Calculated properties

Calculations on Cu2ZnSnS2TeSe (Cm) with r2SCAN+rVV10 (remark: doubtful: it includes the strain energy of another functional's geometry) yield a ΔE_f of -0.46 eV atom⁻¹.
With HSE, we obtain for Zn2Cu3Ge (R-3m) (at the lattice parameters of Mg2Cu3Ge) a N(E) within ~0.2 eV of E_F of 0.272 states/eV per atom.
With r2SCAN+D3(BJ), we obtain for KLi2F3 (I4/mmm) (remark: without LO-TO splitting) a highest phonon wavenumber at q = 0 (without LO–TO splitting) of 525 cm-1.
With GGA-PBEsol, we obtain for BeHgZn3S3Te2 (Cm) a S-wave velocity of the polycrystalline material of 2.245 km/s and a Debye temperature from elastic wave velocities of 265.4 K.
Calculations on Mg3Au2Zn (Cmmm) with GGA-PBEsol yield a cell volume per atom of 17.2 Å3/atom.
With HSEsol, we obtain for BaSeS (Cmcm) a calculated min. direct gap of 1.978 eV.
With HISS+SOC, we obtain for GaAl4N2P3 (I-4m2) ((001) plane strained biaxially by -0.8%) a calculated min. direct gap of 0.866 eV, a total energy per atom referenced to zero strain of 1.147 meV per atom and an avg. in-plane stress (+ = tension) of -1.511 GPa.
With DFT-LDA, we obtain for LaAuZnSb2 (P3m1) a ΔE_f of -0.57 eV atom⁻¹.